DFT results

## hexagonal zirconium diboride (P6/mmm), rhenium diffusion by exchange with a vacancy, on Zr's site, paired with a vacancy of Zr, rich limits set by the pure elements or spontaneous vacancies, ignoring other compounds
RPBE on r²SCAN geometries results
remark: the same calculation in r2SCAN missed its lab check; may not be converged with the cell's size; diffusion in real samples may be far faster
Zr-rich activation energy for diffusion via equilibrium vacancies: 9.87 eV
B-rich activation energy for diffusion via equilibrium vacancies: 6.88 eV

## cubic tantalum carbide (Fm-3m), beryllium diffusion by exchange with a vacancy, on Ta's site, paired with a vacancy of Ta, rich limits set by the pure elements or spontaneous vacancies, ignoring other compounds
optB86b-vdW on r²SCAN geometries results
remark: the same calculation in r2SCAN missed its lab check; the lowest pair isn't fully relaxed; diffusion in real samples may be far faster
Ta-rich activation energy for diffusion via equilibrium vacancies: 7.32 eV
C-rich activation energy for diffusion via equilibrium vacancies: 6.73 eV

## orthorhombic dimolybdenum carbide (Pbcn), antimony diffusion by exchange with a vacancy, on Mo's site, paired with a vacancy of Mo, axes a < c < b, rich limits set by the pure elements or spontaneous vacancies, ignoring other compounds
r2SCAN results
remark: this method missed its lab check; diffusion in real samples may be far faster
Mo-rich activation energy for diffusion via equilibrium vacancies: 4.53 eV
C-rich activation energy for diffusion via equilibrium vacancies: 4.28 eV

## cubic niobium carbide (Fm-3m), zinc diffusion by exchange with a vacancy, on C's site, paired with a vacancy of C, rich limits set by the pure elements or spontaneous vacancies, ignoring other compounds
r2SCAN results
remark: this method missed its lab check; diffusion in real samples may be far faster
Nb-rich activation energy for diffusion via equilibrium vacancies: 2.64 eV
C-rich activation energy for diffusion via equilibrium vacancies: 2.70 eV

## hexagonal tantalum nitride (P-62m), ruthenium diffusion by exchange with a vacancy, on Ta's site, paired with a vacancy of Ta, rich limits set by the pure elements or spontaneous vacancies, ignoring other compounds
optB86b-vdW on r²SCAN geometries results
remark: the same calculation in r2SCAN missed its lab check; may not be converged with the cell's size; diffusion in real samples may be far faster
Ta-rich activation energy for diffusion via equilibrium vacancies: 6.35 eV
N-rich activation energy for diffusion via equilibrium vacancies: 3.67 eV

## cubic tungsten (Im-3m), osmium diffusion by exchange with a vacancy, on W's site, paired with a vacancy of W
optB86b-vdW on r²SCAN geometries results
remark: the same calculation in r2SCAN missed its lab check on differences between solutes
activation energy for diffusion including vacancy formation, thermal equilibrium vacancies: 4.39 eV
activation energy of diffusion at a fixed vacancy concentration: 1.11 eV

## tetragonal Ru₂Al₃ (I4/mmm), lithium diffusion by exchange with a vacancy, on Al's site, paired with a vacancy of Al, rich limits set by the pure elements or spontaneous vacancies, ignoring other compounds
RPBE on r²SCAN geometries results
remark: the same calculation in r2SCAN missed its lab check; an upper bound; diffusion in real samples may be far faster
Ru-rich activation energy for diffusion via equilibrium vacancies: 2.63 eV
Al-rich activation energy for diffusion via equilibrium vacancies: 3.75 eV

## cubic niobium (Im-3m), silver diffusion by exchange with a vacancy, on Nb's site, paired with a vacancy of Nb
optB86b-vdW on r²SCAN geometries results
remark: the same calculation in r2SCAN missed its lab check on differences between solutes
activation energy for diffusion including vacancy formation, thermal equilibrium vacancies: 3.46 eV
activation energy of diffusion at a fixed vacancy concentration: 0.65 eV

## hexagonal molybdenum phosphide (P-6m2), bismuth diffusion by exchange with a vacancy, on Mo's site, paired with a vacancy of Mo, rich limits set by the pure elements or spontaneous vacancies, ignoring other compounds
optB86b-vdW on r²SCAN geometries results
remark: the same calculation in r2SCAN missed its lab check; a structure wasn't relaxed in its final electronic state; a saddle isn't fully relaxed; an upper bound; diffusion in real samples may be far faster
Mo-rich activation energy for diffusion via equilibrium vacancies: 5.73 eV
P-rich activation energy for diffusion via equilibrium vacancies: 4.36 eV

## Ta2C (P-3m1), Cr migration by the vacancy mechanism, on Ta's site, paired with a vacancy of Ta, rich limits set by the pure elements or spontaneous vacancies, ignoring other compounds
RPBE on r²SCAN geometries results
remark: the same calculation in r2SCAN missed its lab check; diffusion in real samples may be far faster
Ta-rich activation energy for diffusion via equilibrium vacancies: 7.93 eV
C-rich activation energy for diffusion via equilibrium vacancies: 6.94 eV

## tetragonal copper dialuminide (I4/mcm), antimony diffusion by exchange with a vacancy, on Al's site, paired with a vacancy of Al, rich limits set by the pure elements or spontaneous vacancies, ignoring other compounds
RPBE on r²SCAN geometries results
remark: the same calculation in r2SCAN missed its lab check; an upper bound; diffusion in real samples may be far faster
Cu-rich activation energy for diffusion via equilibrium vacancies: 1.50 eV
Al-rich activation energy for diffusion via equilibrium vacancies: 1.72 eV

## Mo3Al (Pm-3n), Ag migration by the vacancy mechanism, on Mo's site, paired with a vacancy of Mo, rich limits set by the pure elements or spontaneous vacancies, ignoring other compounds
PBEsol on r²SCAN geometries results
remark: the same calculation in r2SCAN missed its lab check; an upper bound; diffusion in real samples may be far faster
Mo-rich activation energy for diffusion via equilibrium vacancies: 5.68 eV
Al-rich activation energy for diffusion via equilibrium vacancies: 5.37 eV

## hexagonal titanium silicon carbide (P6₃/mmc), chromium diffusion by exchange with a vacancy, on Si's site, paired with a vacancy of Si
r2SCAN results
remark: this method missed its lab check; diffusion in real samples may be far faster
activation energy of diffusion with equilibrium vacancies, referenced to bulk Si: 2.87 eV

## Os (P63/mmc), Rh migration by the vacancy mechanism, on Os's site, paired with a vacancy of Os
RPBE on r²SCAN geometries results
remark: the same calculation in r2SCAN missed its lab check on differences between solutes
activation energy for diffusion including vacancy formation, thermal equilibrium vacancies: 5.88 eV
activation energy of diffusion at a fixed vacancy concentration: 2.81 eV

## tetragonal titanium trialuminide (I4/mmm), cadmium diffusion by exchange with a vacancy, on Al's site, paired with a vacancy of Al, rich limits set by the pure elements or spontaneous vacancies, ignoring other compounds
RPBE on r²SCAN geometries results
remark: the same calculation in r2SCAN missed its lab check; an upper bound; diffusion in real samples may be far faster
Ti-rich activation energy for diffusion via equilibrium vacancies: 2.45 eV
Al-rich activation energy for diffusion via equilibrium vacancies: 2.97 eV

## tetragonal TiTaN₂ (I4₁/amd), diffusion of the Be_N-Vac_N complex, an ordered alloy
optB86b-vdW on r²SCAN geometries results
remark: the same calculation in r2SCAN missed its lab check; diffusion in real samples may be far faster
Ea for diffusion, equilibrium cv, vs. N₂: 4.45 eV

## cubic iridium (Fm-3m), scandium diffusion by exchange with a vacancy, on Ir's site, paired with a vacancy of Ir
optB86b-vdW on r²SCAN geometries results
remark: the same calculation in r2SCAN missed its lab check on differences between solutes
activation energy for diffusion including vacancy formation, thermal equilibrium vacancies: 4.24 eV
activation energy of diffusion at a fixed vacancy concentration: 2.48 eV

## hexagonal niobium disilicide (P6₂22), rhenium diffusion by exchange with a vacancy, on Nb's site, paired with a vacancy of Nb, rich limits set by the pure elements or spontaneous vacancies, ignoring other compounds
r2SCAN results
remark: this method missed its lab check; diffusion in real samples may be far faster
Nb-rich activation energy for diffusion via equilibrium vacancies: 8.92 eV
Si-rich activation energy for diffusion via equilibrium vacancies: 7.32 eV

## cubic rhodium aluminide (Pm-3m), iridium diffusion by exchange with a vacancy, on Rh's site, paired with a vacancy of Rh, rich limits set by the pure elements or spontaneous vacancies, ignoring other compounds
r2SCAN results
remark: this method missed its lab check; diffusion in real samples may be far faster
Rh-rich activation energy for diffusion via equilibrium vacancies: 6.09 eV
Al-rich activation energy for diffusion via equilibrium vacancies: 4.30 eV

## V2AlC (P63/mmc), Cd migration by the vacancy mechanism, on Al's site, paired with a vacancy of Al
r2SCAN results
remark: this method missed its lab check; diffusion in real samples may be far faster
activation energy of diffusion with equilibrium vacancies, referenced to bulk Al: 3.79 eV

## hexagonal Ti₂AlN (P6₃/mmc), tin diffusion by exchange with a vacancy, on Al's site, paired with a vacancy of Al
RPBE on r²SCAN geometries results
remark: the same calculation in r2SCAN missed its lab check; diffusion in real samples may be far faster
activation energy of diffusion with equilibrium vacancies, referenced to bulk Al: 3.38 eV

## cubic trimolybdenum silicide (Pm-3n), cadmium diffusion by exchange with a vacancy, on Mo's site, paired with a vacancy of Mo, rich limits set by the pure elements or spontaneous vacancies, ignoring other compounds
r2SCAN results
remark: this method missed its lab check; an upper bound; diffusion in real samples may be far faster
Mo-rich activation energy for diffusion via equilibrium vacancies: 4.19 eV
Si-rich activation energy for diffusion via equilibrium vacancies: 3.75 eV

## HfB2 (P6/mmm), Rh migration by the vacancy mechanism, on Hf's site, paired with a vacancy of Hf, rich limits set by the pure elements or spontaneous vacancies, ignoring other compounds
r2SCAN results
remark: this method missed its lab check; may not be converged with the cell's size; diffusion in real samples may be far faster
Hf-rich activation energy for diffusion via equilibrium vacancies: 9.11 eV
B-rich activation energy for diffusion via equilibrium vacancies: 5.90 eV

## TiN (Fm-3m), Ni migration by the vacancy mechanism, on Ti's site, paired with a vacancy of Ti, rich limits set by the pure elements or spontaneous vacancies, ignoring other compounds
r2SCAN results
remark: this method missed its lab check; diffusion in real samples may be far faster
Ti-rich activation energy for diffusion via equilibrium vacancies: 5.10 eV
N-rich activation energy for diffusion via equilibrium vacancies: 2.89 eV